First-principles data

Task: estimate the finite-field PBEsol result for those unreacted O-H bonds that were held in place (4 per cell) around the step O-H* + InMe3 → O-InMe2* + CH4 on hydroxylated m-HfO2(-111) with 2.3 terminal and 2.3 bridging OH groups per nm² (1.3 nm² supercell) (remark: not checked against measurements; another conformer than in r2SCAN+rVV10; noisy force constants; the product may have lower forms; each bond is taken as a local mode).
Answer: summed infrared intensity of their stretches (after the step, field normal to the surface) 75 km/mol

Q: What does finite-field PBEsol give for those unreacted O-H bonds that were held in place (5 per cell) around the step Hf-O-H* + Ti(OMe)4 → Hf-O-Ti(OMe)3* + MeOH (earlier: HfCl4 binds at O-H and loses Cl as HCl, then H2O replaces the grafted group's Cl with OH, releasing HCl (three times)) on OH-terminated α-cristobalite SiO2(101) with 4.9 single Si-OH groups per nm² (1.6 nm² supercell) (remark: not checked against measurements; each bond is taken as a local mode)?
A: The summed infrared intensity of their stretches (before the step, field normal to the surface) is 256 km/mol.

Task: estimate the finite-field PBEsol result for those unreacted Ge-H bonds that were held in place (4 per cell) around the step Ge-H* + Hf(NMe2)4 → Ge-Hf(NMe2)3* + HNMe2 on H-terminated Ge(100)-(2×1) (one H per dimer atom) (1.3 nm² supercell) (remark: not checked against measurements; each bond is taken as a local mode).
Answer: summed infrared intensity of their stretches (before the step, field normal to the surface) 102 km/mol